DFT results

When diethylzinc adsorbed on a full inhibitor layer of (dimethylamino)trimethylsilane (bound by SiMe3(NMe2) + H* → SiC3H9* + C2H7N; 2.5 per nm²), less one molecule per cell, on amorphous HfO2 film surface with an areal OH density of 6.7/nm² (surface cell area 1.19 nm²) is calculated with transition-state theory on r²SCAN+rVV10 (remark: not checked against measurements; one patch of a glass that a learned potential made; with estimated vibrations), the Arrhenius activation energy of molecular desorption (250 °C) is 0.98 eV, the log10 of the prefactor of molecular desorption in s⁻¹ (250 °C) is 18.0, the log10 of the rate constant of molecular desorption in s⁻¹ (150 °C) is 6.3, the log10 of the rate constant of molecular desorption in s⁻¹ (250 °C) is 8.6 and the log10 of the rate constant of molecular desorption in s⁻¹ (350 °C) is 10.1.
We ran transition-state theory on r²SCAN+rVV10 on the reaction Hf(OtBu)4 → Hf(OtBu)3* + OtBu* (Hf(OtBu)4 = tetrakis(tert-butoxo)hafnium) on amorphous Al2O3 with 7.2 F per nm² (2.22 nm² cell, gas at 10 Pa) (remark: this method missed its lab check on sticking probabilities; a higher saddle may lie on the way; an unconfirmed saddle; includes a rearrangement of the surface; one patch of a glass that a learned potential made; the slab has a lower form; with estimated vibrations) and found that its Arrhenius activation energy of the reaction from the adsorbed state (250 °C) is 0.27 eV, its log10 of the prefactor of the reaction from the adsorbed state in s⁻¹ (250 °C) is 14.7 and its log10 of the rate constant of the reaction from the adsorbed state in s⁻¹ (250 °C) is 12.1.
When W(CO)6 adsorbed on a full inhibitor layer of aniline (bound by aniline → C6H6N* + ½ H2; 4.5 per nm²), less one molecule per cell, on clean TiN(100) surface (surface cell area 1.78 nm²) is calculated with r²SCAN+rVV10, the shortest distance from the molecule's O to an inhibitor's H is 2.46 Å and the net Bader charge of the adsorbed molecule is -0.05 e.
We ran r²SCAN+rVV10 on the reaction [C6H6N]* + MoO2Cl2 → Cl* + [C6H6N]MoO2Cl* at a full inhibitor layer of aniline (bound by aniline → C6H6N* + ½ H2; 2.7 per nm²) on W (110), bare (surface cell area 1.48 nm²) (remark: not checked against measurements) and found that its reaction energy (from the separated reactants to the adsorbed products) is -0.80 eV.
When the reaction Ru(tmm)(CO)3 → Ru(tmm)(CO)2* + CO* (Ru(tmm)(CO)3 = tricarbonyl(trimethylenemethane)ruthenium) at a full inhibitor layer of butanal (bound by butanal → C4H7O* + ½ H2; 5.9 per nm²), less one molecule per cell, on Mo (110), bare (in-plane cell area 1.54 nm², pressure of the gas 10 Pa) is calculated with transition-state theory on rev-vdW-DF2//r²SCAN+rVV10 (remark: not checked against measurements; from a constrained structure, not a true saddle; the inhibitors move aside, over an unknown barrier; the top may be a constrained point on the way into the layer; the top may be too high; with estimated vibrations), the log10 of the rate constant of the reaction from the adsorbed state in s⁻¹ (250 °C) is -9.5.
We ran r²SCAN+rVV10 on AsH3 adsorbed on Ge(100) (2×1) reconstructed surface with every dimer atom capped by one H (surface cell area 1.28 nm²) and found that its change in the cell's dipole moment on adsorption (positive if its positive end points outward) is 0.03 e Å, its zero-point correction to the adsorption energy is 0.03 eV and its harmonic entropy of adsorption (250 °C, 1 bar) is -119 J/(mol K).
When the reaction O-H* + Ru(tmm)(CO)3 → O-Ru(CO)3(tmm·H)* (Ru(tmm)(CO)3 = tricarbonyl(trimethylenemethane)ruthenium) at a full inhibitor layer of phenylphosphonic acid (bound by PhPO3H2 + OH* → PC6H6O3* + H2O; 3.4 per nm²), less one molecule per cell, on amorphous SiO2 film surface with an areal OH density of 4.1/nm² (in-plane cell area 1.45 nm², pressure of the gas 10 Pa) is calculated with transition-state theory on rev-vdW-DF2//r²SCAN+rVV10 (remark: not checked against measurements; one patch of a glass that a learned potential made; the slab has a lower form; with estimated vibrations), the log10 of the rate constant of the reaction from the adsorbed state in s⁻¹ (250 °C) is -3.3.
When the reaction O-H* + MoO2Cl2 → O-MoO2Cl* + HCl on rutile SnO2(110) terminated by 4.7 terminal and 4.7 bridging OH groups per nm² (surface cell area 1.29 nm²) is calculated with ωB97M-V//r²SCAN+rVV10 (remark: r2SCAN+rVV10 missed its lab check on barriers; sensitive to the slab's thickness), the activation barrier (from the adsorbed state) is 0.79 eV and the transition-state energy (relative to the separated reactants) is -0.30 eV.
We ran transition-state theory on rev-vdW-DF2//r²SCAN+rVV10 on the reaction Si-H* + Hf(NEtMe)4 → Si-NEtMe* + HfH(NEtMe)3 (Hf(NEtMe)4 = tetrakis(ethylmethylamido)hafnium) on (110)-oriented silicon terminated with one hydrogen per topmost surface atom (in-plane cell area 1.25 nm², pressure of the gas 10 Pa) (remark: this method missed its lab check on sticking probabilities; crowded by its periodic images; from a constrained structure, not a true saddle; with estimated vibrations) and found that its log10 of the net rate per site in s⁻¹, ignoring competing reactions (150 °C) is -12.5, its log10 of the net rate per site in s⁻¹, ignoring competing reactions (250 °C) is -10.6, its log10 of the net rate per site in s⁻¹, ignoring competing reactions (350 °C) is -9.3 and its log10 of the net rate per site in s⁻¹, ignoring competing reactions (450 °C) is -8.4.
When the reaction O-H* + MoCl5 → O-MoCl4* + HCl at a full inhibitor layer of 3-hexyne (bound by hexyne + H* → C6H11*; 2.7 per nm²), less one molecule per cell, on amorphous WO3 with 4.1 OH per nm² (a model of tungsten's native oxide) (1.46 nm² cell) is calculated with HSE06-D3(BJ)//r²SCAN+rVV10 (remark: not checked against measurements; from a constrained structure, not a true saddle; one patch of a glass that a learned potential made; the products lie above the transition state), the transition-state energy (relative to the separated reactants) is 0.02 eV and the shift of the transition-state energy by the inhibitor (inhibited less uninhibited surface, each at its best site) is 0.27 eV.
When the reaction Ru(tmm)(CO)3 → Ru(tmm)(CO)2* + CO* (Ru(tmm)(CO)3 = tricarbonyl(trimethylenemethane)ruthenium) at a full inhibitor layer of 2,2,6,6-tetramethyl-3,5-heptanedione (enol) (bound by Hthd → C11H19O2* + ½ H2; 1.3 per nm²), less one molecule per cell, on Cu (111), bare (in-plane cell area 1.48 nm², pressure of the gas 10 Pa) is calculated with transition-state theory on optB88-vdW//r²SCAN+rVV10 (remark: not checked against measurements; an unconfirmed saddle; the inhibitors move aside, over an unknown barrier; with estimated vibrations), the log10 of the reverse rate constant in s⁻¹ (250 °C) is 2.1 and the log10 of the forward rate per site in s⁻¹, ignoring the reverse reaction (250 °C) is 1.2.
We ran optB88-vdW//r²SCAN+rVV10 on the reaction HfCp2Me2 → Hf(C5H5)Me2* + C5H5* (HfCp2Me2 = bis(cyclopentadienyl)dimethylhafnium) at a full inhibitor layer of butanethiol (bound by BuSH → C4H9S* + ½ H2; 5.7 per nm²) on Ru (0001), bare (surface cell area 1.57 nm²) (remark: not checked against measurements; a surface atom is drawn up, over an unknown barrier; from a constrained structure, not a true saddle) and found that its transition-state energy (relative to the separated reactants) is 5.66 eV and its activation barrier (from the adsorbed state) is 6.39 eV.
When the reaction Ge-H* + Si3H8 → Ge-SiH(SiH3)2* + H2 on H-covered Si0.5Ge0.5(100)-(2×1) in which both atoms of every dimer carry one H each (surface cell area 1.22 nm²) is calculated with HSE06-D3(BJ)//r²SCAN+rVV10 (remark: r2SCAN+rVV10 missed its lab check on barriers; one random arrangement of the alloy), the activation barrier (from the adsorbed state) is 1.86 eV and the transition-state energy (relative to the separated reactants) is 1.17 eV.
We ran HSE06-D3(BJ)//r²SCAN+rVV10 on the reaction Ru(tmm)(CO)3 → Ru(tmm)(CO)2* + CO (Ru(tmm)(CO)3 = tricarbonyl(trimethylenemethane)ruthenium) at a full inhibitor layer of butanethiol (bound by BuSH + OH* → C4H9S* + H2O; 5.7 per nm²) on w-CoO(0001) with a bridging OH density of 5.7 × 10¹⁴ cm⁻² (Co native oxide model) (surface cell area 1.40 nm²) (remark: not checked against measurements; a structure isn't fully relaxed; from a constrained structure, not a true saddle) and found that its transition-state energy (relative to the separated reactants) is 8.60 eV, its activation barrier (from the adsorbed state) is 8.94 eV and its shift of the transition-state energy by the inhibitor (inhibited less uninhibited surface, each at its best site) is 7.41 eV.
We ran optB88-vdW//r²SCAN+rVV10 on the reaction AlMe3 → C3H8Al* + H* (by C-H scission; AlMe3 = trimethylaluminium) on disordered RuO2 layer on Ru(0001), with 3.8 OH per nm² (a model of ruthenium's native oxide) (surface cell area 1.57 nm²) (remark: not checked against measurements; a structure isn't fully relaxed; its electronic state is in doubt; one patch of a glass that a learned potential made; other bonds change too; the reference surface relaxed to a lower form) and found that its reaction energy (from the separated reactants to the adsorbed products) is -1.67 eV.
We ran transition-state theory on rev-vdW-DF2//r²SCAN+rVV10 on the reaction Ru(PhEt)* + H2 → Ru(PhEt)(H2) (which leaves the surface, with the co-reactant's H-H bond parted) on amorphous Si3N4 with 4.3 NH2 and 4.3 NH per nm², carrying the product of Ru(PhEt)(Et-chd) → Ru(PhEt)* + Et-chd (in-plane cell area 1.16 nm², pressure of the gas 10 Pa) (remark: not checked against measurements; a higher saddle may lie on the way; a lower path may exist; a spin crossing wasn't calculated; an upper limit; its edge-sharing tetrahedra may be unusually reactive; its electronic state is in doubt; one patch of a glass that a learned potential made; the precursor's own reaction is doubtful; the reference surface relaxed to a lower form; the slab has a lower form; the surface rearranged as it relaxed) and found that its log10 of the reverse rate constant in s⁻¹ (250 °C) is 7.4 and its log10 of the reaction probability per collision (250 °C) is -5.5.
We ran optB88-vdW//r²SCAN+rVV10 on the reaction RuCp2 → Ru(C5H5)* + C5H5* (RuCp2 = bis(cyclopentadienyl)ruthenium) on (0001)-oriented wurtzite ZnO with a hydroxyl-terminated surface carrying 5.6 bridged OH groups/nm² (surface cell area 1.08 nm²) (remark: not checked against measurements; the polar slab has an unscreened field) and found that its reaction energy (from the separated reactants to the adsorbed products) is 0.52 eV.
We ran transition-state theory on r²SCAN+rVV10 on the reaction Ru(tmm)(CO)3 → Ru(tmm)(CO)2* + CO (Ru(tmm)(CO)3 = tricarbonyl(trimethylenemethane)ruthenium) at a full inhibitor layer of ethanol (bound by EtOH + OH* → C2H5O* + H2O; 4.5 per nm²) on hydroxylated m-ZrO2(-111) with 4.5 bridging OH/nm² (in-plane cell area 1.33 nm², pressure of the gas 10 Pa) (remark: not checked against measurements; a higher saddle may lie on the way; from a constrained structure, not a true saddle; the constraint may raise the top; with estimated vibrations) and found that its log10 of the rate constant of the reaction from the adsorbed state in s⁻¹ (250 °C) is -18.3.
We ran r²SCAN+rVV10 on the reaction Si-H* + MoF6 → Si-F* + MoHF5 on 4H-SiC(0001), with one H on each top Si atom (0.98 nm² cell) (remark: this method missed its lab check on barriers; on the hexagonally stacked one of this polytype's two terraces) and found that its transition-state energy (relative to the separated reactants) is 1.06 eV.
We ran r²SCAN+rVV10 on the reaction Hf(NMe2)4 → C8H23HfN4* + H* (by C-H scission, on the surface's metal atoms; Hf(NMe2)4 = tetrakis(dimethylamido)hafnium) at a full inhibitor layer of (dimethylamino)trimethylsilane (bound by SiMe3(NMe2) → SiC5H14N* + ½ H2; 1.9 per nm²) on distorted cubic TaN(100), bare (surface cell area 1.54 nm²) (remark: its electronic state is in doubt; the ideal slab's distortion is peculiar to this cell) and found that its Bader charge of the reacting Ta atom at the transition state is 1.84 e, its Bader charge of the reacting C atom at the transition state is 0.17 e and its Bader charge of the reacting H atom at the transition state is -0.19 e.